First-principles data

Calculations on a (010) thin film of NbMo4 (~9 Å thick ({110} of the parent cubic lattice)) with r²SCAN yield an electronic DOS in a window of about ±0.2 eV centered on the Fermi energy of 0.842 states/eV per atom.
Calculations on Ca2Pd3Ag (R-3m) with r²SCAN yield a formation energy per atom of -0.6 eV per atom.
With r²SCAN+D3(BJ)-ATM, we obtain for the (100) surface of ScBiO3 (Pnma) (8.8 Å film) a conduction band minimum below the vacuum level of 3.2 eV.
With GGA-PBEsol, we obtain for a (100) thin film of MoB (slab thickness of about 8 Å) an electronic DOS in a window of about ±0.2 eV centered on the Fermi energy of 0.633 states/eV per atom.
With rVV10, we obtain for a free-standing 2D crystal of Zr3Se4Te2 (C2/m, #12) (2 layers thick) a cleaving energy of 0.4 J/m2.
Calculations on Hf2MoPtSi2(100) (Pmn2_1, #31) (film 11.1 angstroms in thickness) with GGA-PBEsol yield a vacuum work function of 4.1 eV.
Calculations on ordered In0.2Al0.4Ga0.4P0.6As0.4 (Cm, #8) with HSE yield an average volume per atom of 22 Å³/atom.
With optB88-vdW, we obtain for cobalt substituting for platinum in Pt3In2 (P6_3/mmc, #194) (on 1 of 24 sublattice sites) an electronic DOS in a window of about ±0.4 eV centered on the Fermi energy of 0.312 states/eV per atom, a spin polarisation near the Fermi level of -27.11 %, a total magnetization of the cell of 1.05 μB and a largest local magnetic moment (spin contribution) of 1.271 μB.
With SevenNet-0 (machine-learned potential), we obtain for Ti4N4SO (Cm, #8) an average volume per atom of 17 Å³/atom.
With r²SCAN, we obtain for CoPt8 (I4/mmm, #139) (remark: without LO-TO splitting) a highest-frequency Γ mode without LO–TO splitting of 188 cm⁻¹.
Calculations on Pb substituting for Sn (7-fold site) in Pt3Sn4 (R-3m) (6.25% Pb) with HSE yield an electronic DOS in a window of about ±0.4 eV centered on the Fermi energy of 0.276 states/eV per atom.
Calculations on a neutral missing gallium atom (site 1 of 2) in ScInGaN3 (P3m1, #156) (36 atoms per supercell, pure elements as reference) with r²SCAN yield a defect formation enthalpy ΔHf of 6.8 eV.
With N12, we obtain for a neutral missing copper atom (site 1 of 3) in AgCu5 (P4/mmm, #123) (supercell size: 54 atoms) an electronic DOS in a window of about ±0.4 eV centered on the Fermi energy of 0.281 states/eV per atom.
With MS0, we obtain for BeCd2SeTe2(100) (I-4m2, #119) (film 8.5 angstroms in thickness) a conduction band minimum below the vacuum level of 3.5 eV.
Calculations on Cr2AgS4 (C2/m, #12) with HSE yield a theoretical band gap of 0.0 eV.
With GGA-PBEsol, we obtain for Zr2FePd(110) (P4/mmm, #123) (film 9.0 angstroms in thickness) a net magnetic moment μ of 0.1 Bohr magnetons per atom.
With TM, we obtain for nitrogen substituting for carbon (site 6 of 6) in Si2C3 (Cm, #8) (on 1 of 30 sublattice sites) a total magnetization of the cell of 1 μB and a largest local magnetic moment (spin contribution) of 0.327 μB.
Calculations on calcium substituting for strontium in SrMg6Al2 (P4/mmm, #123) (on 1 of 4 sublattice sites) with GGA-PBEsol yield a substitutional energy of 0.2 eV.
Calculations on PdW15 (R-3m, #166) (closely spaced dopants) with r²SCAN (remark: doubtful) yield an energy change ΔE on forming the pair from isolated defects of -0.626 eV.
Calculations on RbAlSbH(11-20) (R3m, #160) (film 17.5 angstroms in thickness) with LDA yield a theoretical band gap of 1.3 eV.
Calculations on Ba3La3AsP2Se3 (Cm, #8) with MACE-MPA-0 (machine-learned potential) yield a formation energy per atom of -1.7 eV per atom.
With HSE, we obtain for Ba5Bi2O2(110) (C2/m, #12) (film 10.3 angstroms in thickness) a theoretical smallest valence-to-conduction band gap at the same k-point of 0.947 eV.
Calculations on Y6Pd4MgGa (I4/mmm, #139) with HSE yield an electronic DOS in a window of about ±0.4 eV centered on the Fermi energy of 0.514 states/eV per atom, a largest normal-mode wavenumber at the simulation cell's Brillouin-zone center of 250.7 cm⁻¹ and an energy relative to the composition-weighted average of Y3Pd2Mg and Y3Pd2Ga in their P4/mmm forms of -1.689 meV/atom.
Calculations on lithium substituting for copper (site 2 of 2) in Cu3AsSe4 (I-42m, #121) (on 1 of 12 sublattice sites) with optPBE-vdW yield an electronic DOS in a window of about ±0.4 eV centered on the Fermi energy of 0.478 states/eV per atom.